Task: estimate the DFT (PBE) result for Zr2NbV2Re (space group C2/m, #12) ((010)-plane biaxial strain: -1.5%).
Answer: near-Fermi-level density of states (DOS, window half-width ≈ 0.2 eV) 1.107 states/eV per atom, energy relative to the unstrained structure 6.025 meV/atom and direction-averaged in-plane stress σ_ip (positive for tension) -3.736 GPa

Q: What does DFT (PBEsol) give for ordered Hf0.25Zr0.5Ti0.25N (space group Pmm2, #25) ((001)-plane biaxial strain: -1.5%)?
A: The near-Fermi-level density of states (DOS, window half-width ≈ 0.2 eV) is 0.343 states/eV per atom, the energy relative to the unstrained structure is 9.124 meV/atom and the direction-averaged in-plane stress σ_ip (positive for tension) is -8.651 GPa.

Task: estimate the SCAN result for ScBN2 (space group P-6m2, #187) (in the unit cell of AlBN2) (remark: doubtful).
Answer: near-Fermi-level density of states (DOS, window half-width ≈ 0.2 eV) 0.087 states/eV per atom

Q: What does DFT (PBEsol) give for rock-salt PbTe (space group Fm-3m) (+2% biaxial strain in the (001) plane)?
A: The energy relative to the unstrained structure is 9.958 meV/atom and the direction-averaged in-plane stress σ_ip (positive for tension) is 2.264 GPa.

Q: What does PET-OMat-S (machine-learned potential) give for RuCoNiAl6 (space group P-3m1, #164) (P-3m1 ordering, 33% unlike pairs)?
A: The formation enthalpy is -0.35 eV/atom.

Q: What does DFT (r2SCAN) give for Cd6Se5Te (space group Cm, #8)?
A: The volume is 29.9 Å3/atom.

Task: estimate the HSE06@PBE result for NaAgLi2H8N4 (space group C2).
Answer: calculated lowest direct band-gap energy E_dir 4.117 eV

Q: What does DFT (PBEsol) give for Mn2PI (space group R-3m) (remark: doubtful: it includes the strain energy of another functional's geometry)?
A: The formation enthalpy is -0.15 eV/atom.